Simulation summary

Formula; Case; Functional; Remark; Initial-state ΔBE(In 1s) vs. the In mean in the defect-free film [eV]; Initial-state In 1s core-level binding energy shift relative to the same atom in the defect-free structure [eV]
non-crystalline In–Ga–Zn oxide with [In]:[Ga]:[Zn] = 2:1:1; "In atom (with a share of the trapped electrons; neighbours O at 2.19, 2.20 and 2.26 Å; nearest metal Zn at 2.61 Å; 2.71 Å from the defect) at interstitial H (charge -1; as a hydroxyl; nearest metals Ga at 2.4 Å, In at 2.5 Å, Ga at 2.7 Å, Zn at 2.7 Å and In at 2.7 Å)"; DFT-r2SCAN; "not checked against measurements; a learned potential made the glass; metals trap two of the electrons, and in HSE06 such forms are almost never as stable as charge +1; includes a lasting rearrangement of the glass; without the cell's charged background, about 0.2 eV higher per unit of positive charge; with the core hole its sign may differ"; 0.40; 0.01
amorphous In-Zn oxide (In:Zn = 1:1); "In atom (bonded to 5 O; 2.95 Å from the defect) at an O vacancy holding two H (charge +2; as one H on metal and a hydroxyl; the missing O was bonded to 2 In and 2 Zn; nearest metals Zn at 1.9 Å, In at 2.1 Å, Zn at 2.6 Å, In at 3.0 Å and In at 3.6 Å)"; DFT-r2SCAN; "not checked against measurements; a learned potential made the glass; without the cell's charged background, about 0.2 eV higher per unit of positive charge; with the core hole its sign may differ"; -0.46; -0.04
non-crystalline In–Ga–Zn oxide with [In]:[Ga]:[Zn] = 5:1:6; "In atom (with a share of the trapped electrons; neighbours O at 2.20, 2.20, 2.21 and 2.60 Å; nearest metal In at 3.06 Å; 1.67 Å from the defect) at an O vacancy (charge 0; the missing O was bonded to 2 In and 2 Zn; nearest metals In at 1.7 Å, Zn at 1.7 Å, In at 2.4 Å, Zn at 2.7 Å and Zn at 3.1 Å)"; DFT-r2SCAN; "not checked against measurements; a learned potential made the glass; with the core hole its sign may differ"; 0.32; 0.42
amorphous InZnO_x (In/Zn = 5/1); "In atom (neighbours O at 2.09, 2.13, 2.18, 2.18 and 2.18 Å; H at 1.87 Å; nearest metal In at 3.13 Å; 1.87 Å from the defect) at an O vacancy with one H 3.7 Å away (charge -1; as H on metal; the missing O was bonded to 3 In; the metals nearest to the vacant site are In at 1.9 Å, In at 2.0 Å, In at 2.4 Å, In at 2.7 Å and Zn at 4.0 Å)"; DFT-r2SCAN; "not checked against measurements; a learned potential made the glass; the structure isn't a minimum in HSE06; it may ionize in a larger cell; metals trap two of the electrons, and in HSE06 such forms are almost never as stable as charge +1; without the cell's charged background, about 0.2 eV higher per unit of positive charge; with the core hole its sign may differ"; -0.59; -0.12
non-crystalline In–Ga–Zn oxide with [In]:[Ga]:[Zn] = 1:1:2; "In atom (bonded to 5 O; 3.20 Å from the defect) at an O vacancy holding two H (charge 0; as two H on metals; the missing O was bonded to 1 Ga and 2 Zn; nearest metals Ga at 1.9 Å, Zn at 1.9 Å, Zn at 2.1 Å, Zn at 3.1 Å and Ga at 3.3 Å)"; DFT-r2SCAN; "not checked against measurements; a learned potential made the glass; with the core hole its sign may differ"; 0.10; 0.00
amorphous In-Ga oxide (In:Ga = 2:1); "In atom (bonded to 5 O and 1 H; to 6 O without the defect; 1.97 Å from the defect) at an O vacancy holding two H (charge +2; as one H on metal and a hydroxyl; the missing O was bonded to 4 In; nearest metals In at 2.1 Å, In at 2.2 Å, In at 2.5 Å, In at 2.6 Å and Ga at 3.6 Å)"; DFT-r2SCAN; "not checked against measurements; a learned potential made the glass; without the cell's charged background, about 0.2 eV higher per unit of positive charge; with the core hole its sign may differ"; 0.37; 0.30
non-crystalline In–Ga–Zn oxide with [In]:[Ga]:[Zn] = 4:2:3; "In atom (bonded to 4 O; to 5 O without the defect; 2.67 Å from the defect) at an O vacancy holding one H (charge -1; as H on metal; the missing O was bonded to 3 In and 1 Zn; nearest metals In at 2.0 Å, In at 2.0 Å, Zn at 2.3 Å, In at 2.7 Å and Zn at 3.2 Å)"; DFT-r2SCAN; "not checked against measurements; a learned potential made the glass; it may ionize in a larger cell; metals trap two of the electrons, and in HSE06 such forms are almost never as stable as charge +1; without the cell's charged background, about 0.2 eV higher per unit of positive charge; with the core hole its sign may differ"; 0.29; 0.09
amorphous In-Ga oxide (In:Ga = 3:1); "In atom (bonded to 6 O; 3.07 Å from the defect) at interstitial H (charge +1; as a hydroxyl; nearest metals In at 2.5 Å, In at 2.7 Å, In at 2.9 Å, In at 3.0 Å and In at 3.1 Å)"; DFT-r2SCAN; "not checked against measurements; a learned potential made the glass; without the cell's charged background, about 0.2 eV higher per unit of positive charge; with the core hole its sign may differ"; -0.28; 0.13
non-crystalline In–Ga–Zn oxide with [In]:[Ga]:[Zn] = 2:1:2; "In atom (bonded to 5 O; to 6 O without the defect; 3.76 Å from the defect) at an O vacancy holding one H (charge +1; as H on metal; the missing O was bonded to 3 In and 1 Zn; nearest metals In at 1.8 Å, Zn at 2.0 Å, In at 2.2 Å, Ga at 3.5 Å and Zn at 3.7 Å)"; DFT-r2SCAN; "not checked against measurements; a learned potential made the glass; includes a lasting rearrangement of the glass; without the cell's charged background, about 0.2 eV higher per unit of positive charge; with the core hole its sign may differ"; 0.07; -0.21
non-crystalline In–Ga–Zn oxide with [In]:[Ga]:[Zn] = 1:4:1; "In atom (bonded to 6 O; 3.72 Å from the defect) at interstitial H (charge -1; as H on metal; nearest metals In at 1.8 Å, In at 3.0 Å, Ga at 3.1 Å, Ga at 3.2 Å and Ga at 3.2 Å)"; DFT-r2SCAN; "not checked against measurements; a learned potential made the glass; usually not the lowest form at this charge; includes a lasting rearrangement of the glass; without the cell's charged background, about 0.2 eV higher per unit of positive charge; with the core hole its sign may differ"; -0.29; -0.09
amorphous In-Zn oxide (In:Zn = 2:1); "In atom (bonded to 6 O; 2.49 Å from the defect) at interstitial H (charge -1; as a hydroxyl; nearest metals Zn at 2.5 Å, In at 2.5 Å, Zn at 2.5 Å, In at 2.9 Å and Zn at 3.1 Å)"; DFT-r2SCAN; "not checked against measurements; a learned potential made the glass; it may ionize in a larger cell; metals trap two of the electrons, and in HSE06 such forms are almost never as stable as charge +1; without the cell's charged background, about 0.2 eV higher per unit of positive charge; with the core hole its sign may differ"; -0.30; 0.14
non-crystalline In–Ga–Zn oxide with [In]:[Ga]:[Zn] = 3:2:1; "In atom (bonded to 6 O; 2.96 Å from the defect) at interstitial H (charge -1; as a hydroxyl; nearest metals Zn at 2.2 Å, Zn at 2.4 Å, Zn at 2.5 Å, In at 3.0 Å and In at 3.1 Å)"; DFT-r2SCAN; "not checked against measurements; a learned potential made the glass; the structure isn't a minimum in HSE06; it may ionize in a larger cell; metals trap two of the electrons, and in HSE06 such forms are almost never as stable as charge +1; without the cell's charged background, about 0.2 eV higher per unit of positive charge; with the core hole its sign may differ"; -0.32; -0.10
amorphous InZnO_x (In/Zn = 1/5); "In atom (bonded to 5 O; to 6 O without the defect; 2.82 Å from the defect) at interstitial H (charge -1; as H on metal; nearest metals Zn at 1.7 Å, In at 1.9 Å, In at 2.8 Å, Zn at 2.8 Å and Zn at 2.9 Å)"; DFT-r2SCAN; "not checked against measurements; a learned potential made the glass; usually not the lowest form at this charge; without the cell's charged background, about 0.2 eV higher per unit of positive charge; with the core hole its sign may differ"; -0.01; -0.02
non-crystalline In–Ga–Zn oxide with [In]:[Ga]:[Zn] = 1:3:6; "In atom (bonded to 6 O; 3.09 Å from the defect) at an O vacancy (charge +2; the missing O was bonded to 2 Ga and 1 Zn; nearest metals Ga at 1.8 Å, Zn at 1.9 Å, Ga at 2.7 Å, In at 3.1 Å and Zn at 3.1 Å)"; DFT-r2SCAN; "not checked against measurements; a learned potential made the glass; without the cell's charged background, about 0.2 eV higher per unit of positive charge; with the core hole its sign may differ"; -0.06; -0.23
non-crystalline In–Ga–Zn oxide with [In]:[Ga]:[Zn] = 2:1:3; "In atom (bonded to 7 O; to 6 O without the defect; 3.88 Å from the defect) at an O vacancy (charge +2; the missing O was bonded to 3 In and 1 Zn; nearest metals In at 2.1 Å, In at 2.4 Å, In at 2.7 Å, Zn at 2.8 Å and Zn at 3.4 Å)"; DFT-r2SCAN; "not checked against measurements; a learned potential made the glass; includes a lasting rearrangement of the glass; without the cell's charged background, about 0.2 eV higher per unit of positive charge; with the core hole its sign may differ"; -0.11; 0.12
non-crystalline In–Ga–Zn oxide with [In]:[Ga]:[Zn] = 10:1:1; "In atom (bonded to 5 O; to 6 O without the defect; 3.99 Å from the defect) at an O vacancy (charge +2; the missing O was bonded to 4 In; nearest metals In at 2.3 Å, In at 2.5 Å, In at 2.5 Å, In at 3.1 Å and In at 3.6 Å)"; DFT-r2SCAN; "not checked against measurements; a learned potential made the glass; without the cell's charged background, about 0.2 eV higher per unit of positive charge; with the core hole its sign may differ"; 0.11; 0.09